Within PBEsol, ordered HfIrCoIn₀.₅Al₀.₅ in P-4m2 is found to have a density of states within about 0.4 eV of the Fermi level of 0.464 states/eV per atom, a spin polarisation near the Fermi level of 23.77 % and a largest spin moment on one atom of 0.945 μB. An ultrathin sheet of Sn₃Pt₂S₁₀ in C2/m (2 layers) was studied in r2SCAN+D3(BJ), where its electron effective mass equals 0.90 electron masses. Hafnium substituting for scandium (next to 3 C) in Sc₃GaCN in P-3m1 (1 in 18) was studied in HSE06, where its density of states within about 0.4 eV of the Fermi level equals 0.394 states/eV per atom. A (0001)-oriented surface of Ru₂IrO₆ in P-3m1 (8.2 Å film) was studied in PBEsol, where its density of states within about 0.2 eV of the Fermi level equals 0.385 states/eV per atom. Within optB88-vdW, a thin film exposing the (001) face of TaPt₂ (about 8 Å thick ({11-20} on the underlying hexagonal axes), with Nb for the outermost Ta) is found to have a calculated band gap of 0.00 eV. Within r²SCAN, a neutral molybdenum interstitial in Ra₂MgMoO₆ in Fm-3m (30-atom cell) is found to have a largest shift of a host atom of 0.432 Å. ordered Zn₀.₂₅Cd₀.₇₅O₂ in R-3 was studied in HSE06, where its volume equals 11.9 Å³ per atom. Y₄CoIrPd in P2/m was studied in vdW-DF-C09 (remark: doubtful: it includes the strain energy of another functional's geometry), where its energy of mixing from Y4Ir2Pd and Y4Co2Pd in the R-3m structure equals 3.887 meV/atom. Within vdW-DF-cx, boron substituting for oxygen in layered lithium niobite (1 in 16) (remark: doubtful: the moment doesn't fit the electron count, so bands are partly filled on this k-mesh) is found to have a net spin moment of the cell of 0.527 μB and a largest spin moment on one atom of 0.130 μB. Within LDA, a neutral vacancy on the aluminum sublattice in VAl₂Cl₈ in C2/c (44-atom cell, from the pure elements) (remark: doubtful: it includes the strain energy of another functional's geometry) is found to have a formation energy of 2.72 eV. Within PBEsol, neutral tellurium on the indium site (site 1 of 2) in NiIn₂Te₄ in I-4 (35-atom cell, from the pure elements) is found to have a formation energy of 1.17 eV. Within r²SCAN, a neutral Ge vacancy in V2Ni9Ge in P4/mmm (48-atom cell) is found to have a density of states within about 0.4 eV of the Fermi level of 0.867 states/eV per atom, a spin polarisation near the Fermi level of 28.01 %, a net spin moment of the cell of 3.242 μB and a largest spin moment on one atom of 0.461 μB. A (010)-oriented surface of Ta₃Al in Cmcm (4.7 Å film) was studied in PET-MAD-S 1.6 (machine-learned potential), where its surface energy equals 2.40 J/m². A (100)-oriented surface of V₂Ni₃ in Cmcm (19.0 Å film) was studied in HSEsol, where its density of states within about 0.2 eV of the Fermi level equals 0.399 states/eV per atom, its spin polarisation near the Fermi level equals 11.12 % and its largest spin moment on one atom equals 1.456 μB. Within PBEsol, the (001) surface of Ca3Ir4Sn4 in I-43m (8.0 Å film) is found to have a surface energy of 1.42 J/m². Within SCAN+rVV10, Hf₃GaC in Cmcm is found to have a density of states within about 0.4 eV of the Fermi level of 0.529 states/eV per atom. Within PET-OMat-S (machine-learned potential), SrScPt₂Ga₂ in P-3m1 (remark: without LO-TO splitting) is found to have a highest zone-center phonon of 218 cm⁻¹. The (001) surface of OsGa2 in Fddd (8.7 Å film) was studied in r²SCAN, where its mean distance to the nearest neighbour equals 2.558 Å, its distance between the film's outermost nuclei equals 6.749 Å and its shortest distance between two atoms equals 2.492 Å. Gold substituting for magnesium in MgAg₂GeO₄ in I-4 (1 in 4) was studied in r2SCAN+D3(BJ)-ATM, where its net spin moment of the cell equals 0.999 μB and its largest spin moment on one atom equals 0.198 μB. A neutral zinc interstitial in ScZnIn in P6₃mc (36-atom cell) was studied in r²SCAN, where its density of states within about 0.4 eV of the Fermi level equals 0.342 states/eV per atom. Within LDA, a (111)-oriented surface of L12 Fe₃Ni (4.0 Å film) is found to have a magnetic moment of 2.24 μB per atom. When Pb3O4 (P42/mbc) is measured, the band gap is 2.14 eV (red lead). Pb3O4 in P42/mbc was studied in r2SCAN+rVV10, where its calculated widest gap near the Fermi level equals 1.571 eV and its calculated gap between filled and empty levels equals 1.571 eV. A (100)-oriented surface of ordered CdS₀.₄Se₀.₆ in I-4m2 (4.2 Å film) was studied in SCAN+rVV10, where its electron affinity equals 3.78 eV. Within r²SCAN, a neutral H interstitial in CuIn4AlO8 in F-43m (28-atom cell) is found to have a largest shift of a host atom of 0.704 Å. Within r²SCAN, a neutral selenium interstitial in Ni₃InSnSe₂ in R-3m (28-atom cell) is found to have a density of states within about 0.4 eV of the Fermi level of 0.424 states/eV per atom. Within r²SCAN, a (10-10) film of Hf3RhPd2Al3 (about 12 Å thick (on the ordered crystal's own axes), with Pt for the outermost Pd) is found to have a density of states within about 0.2 eV of the Fermi level of 0.632 states/eV per atom. Within HSE06, a (100)-oriented surface of Sr₂Mn₃As₂O₂ in I4/mmm (5.8 Å film) is found to have a magnetic moment of 1.37 μB per atom. Within HSE06, Nb₂CuAl₃ in P6₃/mmc (remark: doubtful: it includes the strain energy of another functional's geometry) is found to have a formation energy of -0.49 eV per atom. Within r²SCAN, a (110)-oriented surface of Ca₃ZrPd₄ in P4/mmm (12.0 Å film) (remark: doubtful) is found to have a density of states within about 0.2 eV of the Fermi level of 0.521 states/eV per atom. H substituting for O in scheelite-type CaMoO4 in I41/a (1 in 16) was studied in HSE06, where its lattice constant a equals 5.248 Å, its lattice constant c equals 11.43 Å, its mean distance from the doped site to its nearest neighbour equals 1.740 Å and its change in volume per atom equals -0.014 %. Within HSE06+D3(BJ), a neutral Mo-on-W antisite (next to 6 Se) in W3MoSSe7 in Cm (24-atom cell) is found to have a calculated widest gap near the Fermi level of 1.399 eV and a calculated gap between filled and empty levels of 1.399 eV. Within PBEsol, Sc₂Co₂Si in P-1 is found to have a density of states within about 0.4 eV of the Fermi level of 0.837 states/eV per atom.